tetragonal Hf₄TiCN₄ [I4/m], neutral Ti antisite on the Hf site, 30-atom cell; r²SCAN; mean outward NN displacement Δr around the defect: -0.010 angstrom; maximum change in position of a host atom: 0.068 angstrom
triclinic BiGaSe₃ [P-1], neutral vacancy on the Se sublattice (next to 3 Bi), 30-atom cell; PBEsol; mean outward NN displacement Δr around the defect: 0.004 angstrom; maximum change in position of a host atom: 0.290 angstrom
tetragonal CuCd₆InO₈ [P-42m], neutral vacancy on the O sublattice (next to 3 Cd and 1 In), 32-atom cell; r²SCAN; mean outward NN displacement Δr around the defect: -0.236 angstrom; maximum change in position of a host atom: 0.259 angstrom
tetragonal RuIrCo [I4mm], neutral Ru antisite on the Ir site, 27-atom cell; PBEsol; mean outward NN displacement Δr around the defect: -0.011 angstrom; maximum change in position of a host atom: 0.011 angstrom